DFT results

## PtCu6 (R-3m)
DFT (r2SCAN) results
formation energy: 0.0 eV per atom

## LaZnPO (P4/nmm, No. 129)
hybrid DFT (HSE06) results
volume: 18 Å³ per atom

## LiTiO2 (I4_1/amd, No. 141)
DFT (r2SCAN) results
density: 4.16 g/cm³
energy above competing phases: -18 meV/atom
states at Fermi level: 0.26 per eV per atom
observed: LiTiO2 (Fm-3m): density = 3.8 g/cm³ (powder, cubic, disordered Li and Ti)

## LuCuO2 (R-3m, No. 166), temperature: 300
DFT (r2SCAN) results
lattice thermal conductivity along c at 300 K by the Boltzmann equation in r2SCAN: 22.14 W/(m K)

## Ba2Pd (R-3m, No. 166)
DFT (r2SCAN) results
shear modulus: 6 GPa
Young's modulus: 16 GPa

## Si2B7P7 (10-14) surface (R3m, No. 160)
DFT (r2SCAN) results
remark: may be polar
surface energy: 1.8 J/m²

## Be2Mn2Al3Ir5Se16 (P2/m, No. 10)
DFT (r2SCAN) results
volume: 20 Å³ per atom

## (B3P4H16)(BF4) (P2_1/m, No. 11), (011) surface
r2SCAN+rVV10 results
surface energy: 0.1 J/m²